r2SCAN+rVV10 on rescaled rev-vdW-DF2 geometries run on In in place of one Si atom 2.6 Å below the Si/Ti-terminated Ti5Si3(0001) surface (remark: the same calculation in rev-vdW-DF2 missed its lab check on pure metals; the slab may have a lower magnetic state; reference state: run without spin, though it may be magnetic) finished: E_segr from a like site at 5.1 Å depth to this site (negative if exothermic) = -0.09 eV
r2SCAN+rVV10 on rescaled r2SCAN geometries run on ZrSi2 in Cmcm, Ar migration by the interstitial mechanism, at rest Ar takes a site of Si and pushes that atom out (remark: not checked against measurements; the small cell strains the saddle, raising its energy; reaching this path from the most stable site may cost more) finished: migration energy Em along [100] excluding zero-point energy = 0.82 eV, ZPE-corrected migration barrier in the [100] direction (ZPE from r2SCAN) = 0.81 eV
r2SCAN on HSE06 geometries run on rutile SnO2 in P4_2/mnm, Os on the Sn site, charge +3, spin 1/2, about D2h symmetry, nucleus: O with 3 Sn at 2.04 to 2.12 Å, 3.76 Å from the atom with the most spin, mean of 4 alike (remark: in a test radical the isotropic part was over 25% off the all-electron value) finished: isotropic ¹⁷O HFCC = -10.8 MHz, anisotropic ¹⁷O hyperfine coupling constant b (A∥ = a + 2b) = -3.62 MHz
r²SCAN run on hexagonal Ti2AlC in P6_3/mmc, MAX structure, stretched along [0001] with every other stress component held at zero finished: Cauchy stress at 15% tensile strain = 25.5 GPa, Cauchy stress at 17.5% tensile strain = 26.7 GPa, Cauchy stress at 20% tensile strain = 27.4 GPa, Cauchy stress at 22.5% tensile strain = 27.6 GPa, Cauchy stress at 25% tensile strain = 27.1 GPa, Cauchy stress at 27.5% tensile strain = 26.2 GPa
r²SCAN run on tetragonal Ru2Al3 in I4/mmm, unsupported (110) film with a thickness of 1.31 nm, made, 6-layer slab at 300 K, current in the [1-10] direction, from site projections within atomic spheres finished: relative contribution of atomic layer 1 from the top (aluminum and ruthenium) to the ballistic conductance = 27.4 %, relative contribution of atomic layer 2 from the top (aluminum and ruthenium) to the ballistic conductance = 12.1 %, relative contribution of atomic layer 3 from the top (aluminum and ruthenium) to the ballistic conductance = 10.4 %
HSE run on diamond (C), Be-vacancy complex, charge -1, spin 1/2, about Cs symmetry, nucleus: C with 3 C at 1.51 to 1.53 Å and 1 Be at 1.74 Å, 4.02 Å from the atom with the most spin finished: smallest-magnitude principal value of the ¹³C hyperfine tensor = 31.3 MHz, middle principal component of the carbon-13 HFC tensor (ordered by magnitude) = 32.5 MHz, largest-magnitude principal component of the carbon-13 HFC tensor = 54.6 MHz, core-polarization contribution to the ¹³C isotropic hyperfine coupling constant = -8.08 MHz
r²SCAN run on monoclinic WO3 in P2_1/c, Mn on the W site finished: number of unpaired spins in charge state -2 = 3, number of unpaired spins in charge state -4 = 3, local magnetic moment on the Mn atom in charge state -2, within its PAW sphere = 2.57 Bohr magnetons, local magnetic moment on the Mn atom in charge state -4, within its PAW sphere = 2.27 Bohr magnetons
r2SCAN on HSE06 geometries run on low quartz (SiO2), S on the O site complexed with Ge on the Si site, charge +1, spin 1/2, about C1 symmetry, nucleus: O with 1 Si at 1.63 Å and 1 Ge at 1.72 Å, 3.0 Å from the atom with the most spin (remark: in a test radical the isotropic part was over 25% off the all-electron value) finished: isotropic ¹⁷O HFCC = -6.64 MHz, anisotropic ¹⁷O hyperfine coupling constant b (A∥ = a + 2b) = -5.95 MHz
r2SCAN with half a core hole run on amorphous oxide with a metal composition of In:Ga:Zn = 3:2:1, O atom (neighbours Ga at 1.92 Å (which has 5 O), In at 2.09 Å (5 O), In at 2.16 Å (6 O), In at 2.47 Å (5 O); 3.69 Å from the defect) at an O vacancy (charge +2; the missing O was bonded to 2 In and 2 Ga; nearest metals In at 2.2 Å, Ga at 2.2 Å, Ga at 2.3 Å, In at 2.4 Å and In at 3.0 Å), 1 eV broadening, energies calibrated against the measured ZnO peak (remark: not checked against measurements; a learned potential made the glass; includes a lasting rearrangement of the glass) finished: absolute height of the 1st of 3 peaks in the oxygen K-edge absorption spectrum = 0.57 Mb, O K-edge XAS intensity at the top of peak 2 of 3 (as a cross section) = 1.25 Mb, σ_peak (O K-edge XAS, peak 3 of 3) = 0.44 Mb
GGA-PBEsol run on a single Ru adatom at an A step (with a square microfacet), with Mn in every third site of its edge, of Ru(0001) (remark: the same calculation in r2SCAN+rVV10 missed its lab check on barriers; the added element's arrangement is assumed) finished: Ed for hopping along the lower side of the step edge = 1.413 eV, energy barrier for an adatom at the upper step edge to hop down to the lower terrace = 0.955 eV, ES barrier for descent by hopping, E_saddle(step) − E_saddle(terrace) = 0.395 eV, step-descent barrier by exchange, from the upper step edge = 0.389 eV, ESB for descent by exchange (descent transition state relative to terrace transition state) = -0.171 eV
r²SCAN run on Ga2O3 in the amorphous phase, Ga atom (neighbours O at 1.89, 1.92, 1.93 and 2.17 Å; H at 1.59 Å; nearest metal Ga at 2.93 Å; 1.59 Å from the defect) at an O vacancy holding one H (charge -1; as H on metal; the missing O was bonded to 3 Ga; nearest metals Ga at 1.4 Å, Ga at 1.5 Å, Ga at 2.6 Å, Ga at 2.8 Å and Ga at 3.4 Å) (remark: not checked against measurements; a learned potential made the glass; the structure isn't a minimum in HSE06; metals trap two of the electrons; without the cell's charged background, about 0.2 eV higher per unit of positive charge; with the core hole its sign may differ) finished: initial-state Ga 1s binding energy relative to the average for gallium in the defect-free film = -0.01 eV, initial-state gallium 1s core-electron binding energy minus that of the same atom without the defect = -0.53 eV
r²SCAN run on amorphous Ga-Zn mixed oxide with a molar Ga-to-Zn ratio of 1:2, O atom (bonded to 1 Ga and 3 Zn; 3.30 Å from the defect) at an O vacancy holding two H (charge 0; as two H on metals; the missing O was bonded to 4 Zn; nearest metals Zn at 1.6 Å, Zn at 1.8 Å, Zn at 2.3 Å, Zn at 2.6 Å and Zn at 3.4 Å) (remark: such values missed their lab check; a learned potential made the glass) finished: ¹⁷O quadrupole coupling C_Q (eQV_zz/h) = 2.63 MHz, electric-field-gradient (EFG) asymmetry η = 0.61
r2SCAN with a full core hole run on amorphous oxide with a metal composition of In:Ga:Zn = 2:2:1, O atom (of a hydroxyl; neighbours Zn at 2.09 Å (which has 4 O), In at 2.16 Å (6 O), Zn at 2.18 Å (6 O); H at 0.977 Å; 0.98 Å from the defect) at interstitial H (charge +1; as a hydroxyl; nearest metals Zn at 2.4 Å, Zn at 2.6 Å, In at 2.7 Å, In at 2.7 Å and In at 2.8 Å), 1 eV broadening, energies calibrated against the measured ZnO peak (remark: such values missed their lab check; a learned potential made the glass) finished: onset energy of the oxygen K-edge NEXAFS spectrum at the 0.25 Mb level = 533.34 eV, normalized first moment of the O K-edge XAS spectrum over 528–548 eV = 539.37 eV, 1st peak energy in O K-XANES (of 3 peaks) = 536.7 eV, absorption peak position E_peak at the O K edge (peak 2 of 3) = 539.3 eV, energy of the 3rd of 3 peaks in the O K-edge XAS spectrum = 545.4 eV
harmonic transition-state theory on optB88-vdW//rev-vdW-DF2 run on AlH3Cl(ads) → AlH2Cl(ads) + H(ads) on Al/Cu-terminated η2-CuAl(001) in the b < c < a axis setting (remark: the same calculation in rev-vdW-DF2 missed its lab check on barriers) finished: log10 kf(200 °C) in s⁻¹ = 8.4, log10 kf(300 °C) in s⁻¹ = 9.1, log10 kf(400 °C) in s⁻¹ = 9.7, common logarithm of the rate constant of the back reaction in s⁻¹ per site, at 300 °C and unit coverages = 10.3
RPBE//rev-vdW-DF2 run on the reaction SiClI3* → SiClI2* + I* on Co/Si-terminated CoSi2(110) (remark: not checked against measurements) finished: ΔrE for separately adsorbed species = -1.30 eV
r2SCAN ΔSCF run on amorphous In-Ga oxide (In:Ga = 1:5), Ga atom (neighbours O at 1.81, 1.81, 1.83 and 1.91 Å; nearest metal Ga at 2.83 Å), defect-free, quenched sample 6 (remark: not checked against measurements; a learned potential made the glass) finished: Ga 2p core-level binding energy shift relative to the Ga average in the defect-free film = -0.12 eV
LAK on r2SCAN geometries run on amorphous oxide with a metal composition of In:Ga:Zn = 1:3:2, Ga atom (bonded to 4 O; to 5 O without the defect; 3.44 Å from the defect) at an O vacancy holding one H (charge -1; as H on metal; the missing O was bonded to 2 Ga and 1 Zn; nearest metals Ga at 1.5 Å, Ga at 1.6 Å, Zn at 2.0 Å, Ga at 3.5 Å and Zn at 3.5 Å) (remark: such values missed their lab check; a learned potential made the glass; metals trap two of the electrons, and in HSE06 such forms are almost never as stable as charge +1; the sign means little, as η is near 1) finished: gallium-71 quadrupolar coupling C_Q = -19.9 MHz
HSE06 on r2SCAN geometries run on amorphous oxide with a metal composition of In:Ga:Zn = 1:1:2, O atom (bonded to 1 In, 1 Ga and 2 Zn; 3.03 Å from the defect) at an O vacancy (charge +2; the missing O was bonded to 4 In; nearest metals In at 2.3 Å, In at 2.4 Å, In at 2.4 Å, Zn at 2.8 Å and In at 3.3 Å) (remark: such values missed their lab check; a learned potential made the glass; includes a lasting rearrangement of the glass) finished: ¹⁷O quadrupole coupling C_Q (eQV_zz/h) = -3.34 MHz
rev-vdW-DF2 run on otherwise H-covered Ge(110), band of the bend of GeH bonded to three Ge (4 modes per cell) beside the reacting site before the step H2S(g) → SH* + H* (at two bonded surface atoms (bare Ge and bare Ge)), 1.4 nm² cell (remark: not checked against measurements) finished: infrared band strength per cell for out-of-plane polarisation = 2.6 km/mol
r2SCAN ΔSCF run on amorphous In2O3, In atom (neighbours O at 2.08, 2.10, 2.11, 2.21 and 2.22 Å; nearest metal In at 3.31 Å; 2.68 Å from the defect) at interstitial H (charge +1; as a hydroxyl; nearest metals In at 2.7 Å, In at 2.7 Å, In at 2.7 Å, In at 3.2 Å and In at 3.8 Å) (remark: not checked against measurements; a learned potential made the glass; the structure isn't a minimum in HSE06; without the cell's charged background, about 0.2 eV higher per unit of positive charge) finished: In 3d core-level binding energy shift relative to the In average in the defect-free film = 0.40 eV
HSE run on N-decorated O vacancy near the interface of amorphous SiO2 on amorphous InGaZnO4 (interface model 2), 2.3 Å deep in a-InGaZnO4, measured from interface 1 (remark: one site in one model; the glass itself may hold the carrier; the defect moves or rebonds away from this site; includes a wider rearrangement of the stack; an unsure charge correction; this method missed its lab check) finished: defect level (+5/+1) above EV of a-InGaZnO4 = 1.83 eV
ωB97M-V//ωB97X-D3(BJ) run on the gas-phase protolysis Al(N(CH3)2)3 + HBr → Al(N(CH3)2)2Br + HN(CH3)2 finished: molar reaction enthalpy ΔrH at T = 298 K = -79.8 kJ mol⁻¹, Gibbs free energy of reaction at 100 °C and 1 bar = -94.2 kJ mol⁻¹, Gibbs free energy of reaction at 200 °C and 1 bar = -98.0 kJ mol⁻¹, Gibbs free energy of reaction at 300 °C and 1 bar = -101.6 kJ mol⁻¹, Gibbs free energy of reaction at 400 °C and 1 bar = -105.2 kJ mol⁻¹
r2SCAN with half a core hole run on amorphous oxide with a metal composition of In:Ga:Zn = 2:3:1, O atom (neighbours Ga at 1.85 Å (which has 5 O), Ga at 2.02 Å (5 O), In at 2.09 Å (6 O)), sample 2, generated by quenching, no defect introduced, smeared by 1 eV, energy axis anchored to the peak position measured for ZnO (remark: such values missed their lab check; a learned potential made the glass) finished: onset energy of the oxygen K-edge NEXAFS spectrum at the 0.25 Mb level = 531.71 eV, normalized first moment of the O K-edge XAS spectrum over 528–548 eV = 538.98 eV, 1st peak energy in O K-XANES (of 4 peaks) = 533.5 eV, absorption peak position E_peak at the O K edge (peak 2 of 4) = 536.1 eV, energy of the 3rd of 4 peaks in the O K-edge XAS spectrum = 540.2 eV, O K-edge XAS peak position (4th of 4 peaks) = 543.1 eV
transition-state theory on rev-vdW-DF2//r2SCAN+rVV10 run on unpassivated Al(111) surface, reaction H2O → OH* + H* (dissociative adsorption), 1.10 nm² supercell (remark: r2SCAN+rVV10 missed its lab check on barriers) finished: log10 of the surface reaction rate constant in s⁻¹, starting from the adsorbed state, at 300 °C = 8.2, log10 of the surface reaction rate constant in s⁻¹, starting from the adsorbed state, at 400 °C = 8.8
PBEsol + Landauer transport run on Zn replacing Si at a (011) twin boundary in NiSi (MnP-type), 1.51 at/nm² of solute (remark: the same calculation in r2SCAN missed its lab check on pure metals' clean boundaries; the solute hardly binds there; the solute's site lies off the boundary plane; may not be converged) finished: change in specific resistance relative to the clean grain boundary = 0.39 fΩ m², RA = 2.17 fΩ m², electron reflection coefficient R (mean) = 55.3 %, areal Landauer conductance = 0.2546 ×10¹⁵ S/m²
rev-vdW-DF2 run on Ir(111) (clean), band of the antisymmetric Si-C stretch of CH3 bonded to Si (mixed with the rock of CH3 bonded to Si; one mode per cell) at the reacting site after the step SiMe3* → SiMe2* + Me* (earlier: SiMe3(NMe2) dissociates at its bond to NMe2), 1.0 nm² surface cell (remark: such values missed their lab check in r2SCAN+rVV10; the product may have lower forms) finished: harmonic vibrational frequency = 643 cm-1
HSE run on ordered Hf0.5Zr0.5O2 in Pc, F on the O site complexed with Al on the Hf site, polar orthorhombic phase, Hf and Zr in alternate (001) planes, charge +1, spin 1/2, on the O site with 2 Hf and 1 Zr at a mean 2.11 Å, about C1 symmetry, nucleus: O with 1 Al at 1.96 Å, 1 Zr at 2.43 Å and 1 Hf at 2.46 Å, with the most spin (remark: a lower, rearranged state exists) finished: PAW-sphere p spin population of the atom = 0.705 electrons
r²SCAN run on amorphous oxide with a metal composition of In:Ga:Zn = 5:1:6, O atom (bonded to 2 In and 1 Ga; 3.17 Å from the defect) at interstitial H (charge -1; as H on metal; nearest metals Zn at 1.6 Å, Zn at 1.7 Å, In at 3.1 Å, In at 3.4 Å and Zn at 3.4 Å) (remark: such values missed their lab check; a learned potential made the glass; usually not the lowest form at this charge; includes a lasting rearrangement of the glass) finished: ¹⁷O quadrupole coupling C_Q (eQV_zz/h) = 5.56 MHz, electric-field-gradient (EFG) asymmetry η = 0.40
r2SCAN+rVV10 run on hydroxylated α-Al2O3(0001), with 15.3 bridging OH per nm², reaction O-H* + LaCp3 → O-La(C5H5)2* + CpH (first ligand exchange), 1.37 nm² cell finished: saddle-point distance R(H···C) of the bond formed in the reaction = 1.35 angstrom, saddle-point distance R(La···O) of the bond formed in the reaction = 2.57 angstrom, TS bond length of the scissile O-H bond = 1.36 angstrom, La-C distance at the transition state (a bond that the reaction breaks, shortest of 5) = 2.83 Å, La-C distance at the transition state (a bond that the reaction breaks, longest of 5) = 4.05 Å, lower bound on the magnitude of the unstable-mode frequency at the transition state = 1091 cm-1
r2SCAN on r2SCAN+rVV10 geometries run on pristine wurtzite ZnO(10-10), adsorbed product of the step InMe3 → InMe2* + Me*, coverage 0.75 × 10¹⁴ cm⁻² (remark: the product may have lower forms) finished: vacuum level (VL) shift due to the adsorbate, referenced to the adsorbate-free surface = -0.29 eV
PBEsol on HSE06 geometries run on a-Al2O3/a-InGaZnO4 stack, O vacancy with 2 N in place of 2 O beside it (charge +2; 0.8 Å into the amorphous InGaZnO4 from the interface; nearest its centre are N at 1.4 Å, In at 1.6 Å and O at 1.8 Å) in a stack (remark: atoms' shifts narrowly missed their lab check; one small model of the interface; includes a wider rearrangement of the stack) finished: O 1s ΔBE due to the defect (initial state, single atom, r = 4.3 Å from the defect centre) = 0.11 eV
r2SCAN+rVV10 run on hydroxylated monoclinic HfO2(-111), with 2.3 terminal OH and 2.3 bridging OH per nm², band of the symmetric Hf-O stretch of OH bonded to two Hf (2 modes per cell) at the reacting site before the step O-H* + O-Hf(OH)3* → (O)2Hf(OH)2* + H2O (earlier: HfCl4 binds at O-H and loses Cl as HCl, then H2O replaces the grafted group's Cl with OH, releasing HCl (three times)), 1.3 nm² cell finished: average length of the stretching bonds = 2.115 angstrom, Cartesian interatomic force constant along the bond = 7.2 eV/Å²